DFT results

When a Zn atom (with a share of the trapped electrons; neighbours O at 1.95, 1.97 and 1.99 Å; nearest metal Zn at 2.63 Å; 2.49 Å from the defect) at interstitial H (charge -1; as a hydroxyl; nearest metals Zn at 2.4 Å, Zn at 2.5 Å, Zn at 2.5 Å, Zn at 2.6 Å and Zn at 2.7 Å) in amorphous In-Zn oxide (In:Zn = 1:5) is calculated with r2SCAN (remark: a learned potential made the glass; metals trap two of the electrons, and in HSE06 such forms are almost never as stable as charge +1; includes a lasting rearrangement of the glass), the excess s-electron population in the atomic sphere over that of the same atom in the absence of the defect is 0.04. We ran r2SCAN+rVV10 on atomic N adsorbed on AlN(0001), with NH2 on three in four of the top Al atoms and NH3 on the rest (coverage of 1.00 nm⁻²) (remark: the slab has an unscreened polarization field; at best metastable, as a reacted form is lower in r2SCAN+rVV10) and found that its surface deformation energy is 0.80 eV, its interaction energy of the deformed adsorbate and surface is -1.74 eV, its nonlocal correlation contribution to the adsorption energy (dispersion) is -0.11 eV, its change in zero-point energy upon adsorption is 0.09 eV and its highest harmonic wavenumber of the adsorbate is 1019 cm⁻¹. When the reaction O-[C4H12NSi]* + MoCl5 → O-MoCl4* + [C4H12NSi]Cl at a full inhibitor layer of bis(dimethylamino)dimethylsilane (bound by SiMe2(NMe2)2 + H* → SiC4H12N* + C2H7N; 1.8 per nm²) on a-Al2O3 slab with 7.2 surface OH per nm² (slab cell with a surface area of 1.11 nm²) is calculated with HSE06-D3(BJ)//r2SCAN+rVV10 (remark: not checked against measurements; an unconfirmed saddle; one patch of a glass that a learned potential made; other bonds change too; the slab has a lower form), the ETS − E(separated reactants) is 0.21 eV and the energy barrier with respect to the adsorbed state is 0.87 eV. We ran RPBE on Rh(111) and found that its WF is 4.95 eV. We ran optB88-vdW//rev-vdW-DF2 on cyclo[C(CCH)CCHCHCHCH] adsorbed on Mo(110) (remark: the same calculation in rev-vdW-DF2 missed its lab check) and found that its formation energy relative to CH4(g) and H2(g) is 6.45 eV. We ran r2SCAN+rVV10 on a freestanding Hf0.5Zr0.5O2 membrane with (001) faces and 6 cation layers, derived from the polar oIII polymorph (Pca2_1) (c-axis polarization, alternating hafnium and zirconium planes, uptake of 1 NH2⁻ per 26 Å² on the positive face and as many H⁺ on the negative face) (remark: not checked against measurements; sensitive to the arrangement of H; the k-mesh can miss a band edge) and found that its electron affinity (EA) based on the bulk conduction band edge, on the face with positive polarisation charge is 0.95 eV and its electron affinity E_vac − EC (bulk EC, surface with negative bound polarization charge) is 2.17 eV. When gaseous hmds (name: bis(trimethylsilyl)aminyl radical) is calculated with r2SCAN-D4//ωB97X-D3(BJ) (remark: not checked against measurements), the first vertical ionization energy is 8.14 eV, the adiabatic ionization energy (rearranged cation) is 5.78 eV, the EA_v is 1.86 eV and the negative-ion vertical detachment energy is 2.86 eV. When gaseous GeMe3(OAc) (name: (acetato)trimethylgermane) is calculated with PBE0-D3(BJ)//ωB97X-D3(BJ) (remark: not checked against measurements; the ion is at best metastable), the AEA to a weakly bound anionic complex of fragments is -0.67 eV and the anion VDE (anion is a weakly bound complex of fragments) is 2.89 eV.